Calculated properties

| Formula | Space group | Theory | ΔHf [eV per atom] |
|---|---|---|---|
| Ge₂SnSe₂Te | #139 | MACE-MPA-0 (machine-learned potential) | -0.19 |